DFT results

Crystal; Symmetry; Case; Functional; Remark; Result
Sc2TiB6; P6/mmm; -; GGA-PBEsol; without LO-TO splitting; maximum zone-center phonon frequency (no LO-TO splitting) 863 1/cm
V3Ag2 intermetallic; I4/mmm; -; GGA-PBEsol; -; calculated electronic band gap 0.00 eV
In2GaTe3; I4/mmm; (100) surface, 8.6 Å film; r2SCAN meta-GGA; -; surface energy 0.18 J m⁻²
V3Cr; Immm; (010) surface, 6.2 Å film; r2SCAN meta-GGA; -; calculated electronic band gap 0.00 eV
Ir3Rh2; I4/mmm; (110) surface, 3.8 Å film; r2SCAN meta-GGA; -; surface energy 2.97 J m⁻²
barium tin niobium oxide BaSnNb2O8; C2/m; -; r²SCAN+SOC; -; calculated minimum direct band gap 5.007 eV
InGa2B2P5 (11-20) surface; R3m; film thickness 7.3 Å; GGA-PBEsol; -; ionisation energy 5.15 eV
MgYZn4 intermetallic; P6/mmm; Al atom occupying a Mg lattice site, 1 in every 6 substituted; r²SCAN-L; -; DOS near EF (about ±0.4 eV) 0.448 states/eV per atom